Calculated properties

Calculations on the recoil ejection of Br from the surface of aluminum (110) (clean starting surface, added bromine coverage 1.1 nm⁻²) (kick along the outward normal to the Br atom, which has 1 Br-Al bond to the surface and is outermost, 0.90 nm² cell at 0 K, one trajectory after a recoil of 3.392 eV, the departing fragment being the kicked atoms with any ligands that hung on them, less any that have broken away) with r²SCAN molecular dynamics yield a Δz of the departing fragment at 21.43 fs of 0.58 Å, a Δz of the departing fragment at 40.32 fs of 1.02 Å, a Δz of the departing fragment at 67.59 fs of 1.51 Å, a Δz of the departing fragment at 121.31 fs of 2.01 Å, a Δz of the departing fragment at 156.3 fs of 2.50 Å and a Δz of the departing fragment at 210.84 fs of 3.01 Å. Calculations on the recoil ejection of AlF from the surface of fluorinated α-Al2O3(0001), with 15.3 bridging F per nm², then modified (O replaced by 2 F: 0.7 per nm²) (kick along the outward normal to the group AlF as a whole, which has 3 Al-F bonds to the surface and whose Al lies 1.63 Å below the highest atom, 1.37 nm² cell at 0 K, one trajectory after a recoil of 17.78 eV, the departing fragment being the kicked atoms with any ligands that hung on them, less any that have broken away) with r²SCAN molecular dynamics yield a Δz of the departing fragment at 77.67 fs of 3.54 Å and a Δz of the departing fragment at 104.21 fs of 4.02 Å. Calculations on the recoil ejection of HfCl from the surface of rearranged form of bare monoclinic HfO2(001), then modified (added HCl: 2.8 per nm²) (single trajectory, 17.85 eV kick to the whole HfCl group along the outward normal (5 Hf-O surface bonds, Hf 2.05 Å below the topmost atom), 1.06 nm² cell at 0 K, fragment taken as the kicked atoms with the ligands they carried, less any lost on the way) with r²SCAN molecular dynamics yield a Δz of the departing fragment at 122.8 fs of 3.51 Å, a Δz of the departing fragment at 157.3 fs of 4.01 Å, a Δz of the departing fragment at 196.3 fs of 4.50 Å, a Δz of the departing fragment at 236.8 fs of 5.00 Å and a Δz of the departing fragment at 282.94 fs of 5.50 Å.